DFT results

formula	space group	system	method	theoretical smallest direct gap [eV]	observed
monoclinic MnPS3	C2/m	(001) plane strained biaxially by +0.8%	GGA-PBE	1.172	unstrained MnPS3 (monoclinic, C2/m): band gap 3.0 eV